First-principles data

According to r2SCAN, chlorine replacing arsenic (Cl<sub>As</sub>) in c-BAs (net charge +2 e) has a radial distance R of the 2 nearest B atoms from Cl of 2.18 Å and a Cl–B distance (3rd to 4th nearest B atoms) of 2.44 Å.